First-principles data

[PBE0-D3(BJ)//ωB97X-D3(BJ)] gaseous Re(OH)4, name: tetrahydroxorhenium: relative electronic energy of the quartet state (doublet = 0) = 0.17 eV
[B2GP-PLYP-D3(BJ)//ωB97X-D3(BJ)] gaseous Mo(C6H6)⁻, doublet, anion of: (benzene)molybdenum: relative electronic energy of the quartet state (doublet = 0) = 0.49 eV
[ωB97M-V//ωB97X-D3(BJ)] gaseous Ta(OMe)2, name: dimethoxotantalum (remark: a ground state's spin is unsure): relative electronic energy of the quartet state (doublet = 0) = 0.34 eV
[B2GP-PLYP-D3(BJ)//ωB97X-D3(BJ)] gaseous FeF2(CO)3⁻, doublet, anion of: tricarbonyldifluoroiron (remark: the quartet is spin-contaminated, so the true gap may differ much; a ground state's spin is unsure; spin-contaminated): relative electronic energy of the quartet state (doublet = 0) = 0.78 eV
[PBE0-D3(BJ)//ωB97X-D3(BJ)] gaseous Ru(EtCp)Et⁻, doublet, anion of: ethyl(ethylcyclopentadienyl)ruthenium: relative electronic energy of the quartet state (doublet = 0) = 0.59 eV
[B2GP-PLYP-D3(BJ)//ωB97X-D3(BJ)] gaseous Mo(cod)(CO)⁻, doublet, anion of: carbonyl(1,5-cyclooctadiene)molybdenum (remark: spin-contaminated): relative electronic energy of the quartet state (doublet = 0) = 0.56 eV
[PBE0-D3(BJ)//ωB97X-D3(BJ)] gaseous NiBr2⁺, doublet, rearranged, cation of: nickel dibromide (remark: a ground state's spin is unsure): relative electronic energy of the quartet state (doublet = 0) = 0.00 eV
[r2SCAN-D4//ωB97X-D3(BJ)] gaseous Ta(OH)2, name: dihydroxotantalum (remark: a ground state's spin is unsure): relative electronic energy of the quartet state (doublet = 0) = 0.00 eV
[B2GP-PLYP-D3(BJ)//ωB97X-D3(BJ)] gaseous RhBr⁻, doublet, anion of: rhodium monobromide: relative electronic energy of the quartet state (doublet = 0) = 0.20 eV
[ωB97M-V//ωB97X-D3(BJ)] gaseous Ru(C2H4)⁻, doublet, anion of: (ethylene)ruthenium (remark: spin-contaminated): relative electronic energy of the quartet state (doublet = 0) = 0.20 eV
[PBE0-D3(BJ)//ωB97X-D3(BJ)] gaseous MoOBr2⁻, doublet, anion of: dibromooxomolybdenum: relative electronic energy of the quartet state (doublet = 0) = 0.09 eV
[B2GP-PLYP-D3(BJ)//ωB97X-D3(BJ)] gaseous W(PF3)⁻, doublet, anion of: (trifluorophosphine)tungsten (remark: a ground state's spin is unsure; spin-contaminated): relative electronic energy of the quartet state (doublet = 0) = 0.30 eV
[PBE0-D3(BJ)//ωB97X-D3(BJ)] gaseous Mo(CO)3(NH3)⁺, doublet, cation of: amminetricarbonylmolybdenum: relative electronic energy of the quartet state (doublet = 0) = 0.45 eV
[ωB97M-V//ωB97X-D3(BJ)] gaseous TaMeCl2⁻, doublet, anion of: dichloro(methyl)tantalum (remark: a ground state's spin is unsure): relative electronic energy of the quartet state (doublet = 0) = 0.08 eV
[ωB97M-V//ωB97X-D3(BJ)] gaseous Mo(PhEt)(CO)⁻, doublet, anion of: carbonyl(ethylbenzene)molybdenum: relative electronic energy of the quartet state (doublet = 0) = 0.20 eV
[PBE0-D3(BJ)//ωB97X-D3(BJ)] gaseous IrF(CO)⁺, doublet, cation of: carbonylfluoroiridium: relative electronic energy of the quartet state (doublet = 0) = 0.21 eV
[r2SCAN-D4//ωB97X-D3(BJ)] gaseous Mo(C6H6)(CO)⁺, doublet, cation of: (benzene)(carbonyl)molybdenum: relative electronic energy of the quartet state (doublet = 0) = 0.47 eV
[ωB97M-V//ωB97X-D3(BJ)] gaseous FeCpH(CO)⁻, doublet, anion of: carbonyl(cyclopentadienyl)hydridoiron: relative electronic energy of the quartet state (doublet = 0) = 0.42 eV
[ωB97M-V//ωB97X-D3(BJ)] gaseous MoO(acac), name: (acetylacetonato)oxomolybdenum (remark: a ground state's spin is unsure): relative electronic energy of the quartet state (doublet = 0) = 0.12 eV
[B2GP-PLYP-D3(BJ)//ωB97X-D3(BJ)] gaseous Rh(NMe2)2, name: bis(dimethylamido)rhodium: relative electronic energy of the quartet state (doublet = 0) = 0.63 eV
[PBE0-D3(BJ)//ωB97X-D3(BJ)] gaseous Mo(CO)2(PH3)⁺, doublet, cation of: dicarbonyl(phosphine)molybdenum (remark: a ground state's spin is unsure): relative electronic energy of the quartet state (doublet = 0) = 0.22 eV
[ωB97M-V//ωB97X-D3(BJ)] gaseous W(NtBu)2⁻, doublet, anion of: bis(tert-butylimido)tungsten: relative electronic energy of the quartet state (doublet = 0) = 0.21 eV
[B2GP-PLYP-D3(BJ)//ωB97X-D3(BJ)] gaseous W(CO)3⁺, doublet, cation of: tricarbonyltungsten: relative electronic energy of the quartet state (doublet = 0) = 0.42 eV
[ωB97M-V//ωB97X-D3(BJ)] gaseous TiCl(OH)⁻, doublet, anion of: chloro(hydroxo)titanium: relative electronic energy of the quartet state (doublet = 0) = 0.38 eV